First-principles data

Compound & Symmetry & System & Method & Remark & Result \\
\hline
alpha-quartz SiO$_{2}$ & P3$_{2}$21, No. 154 & substitutional N on the O site adjacent to Cu in an interstitial position (N$_{O}$–Cu$_{i}$), charge +2, spin 1, about C1 symmetry, nucleus: O with 2 Si at 1.66 to 1.67 Å and 1 Cu at 2.21 Å, 3.33 Å from the atom with the most spin & HSE & - & isotropic ¹⁷O hyperfine coupling a -15.4 MHz; axial ¹⁷O hyperfine coupling b (A∥ = a + 2b) -4.87 MHz; quadrupole coupling eQVzz/h of ¹⁷O 4.79 MHz; field-gradient asymmetry η 0.83; net spin on the atom (in its Voronoi cell) 0.049 electrons; net s spin on the atom (in its PAW sphere) 0.004 electrons \\
monoclinic HfO$_{2}$ & - & substitutional As on the O site (AsO), charge +2, spin 1/2, on the O site with 3 Hf at a mean 2.08 Å, about C1 symmetry, nucleus: O with 3 Hf at 2.03 to 2.14 Å, 2.67 Å from the atom with the most spin & r2SCAN on HSE06 geometries & this charge is never the stable one; in a test radical the isotropic part was over 25% off the all-electron value & isotropic ¹⁷O hyperfine coupling a -16.7 MHz; axial ¹⁷O hyperfine coupling b (A∥ = a + 2b) -6.75 MHz \\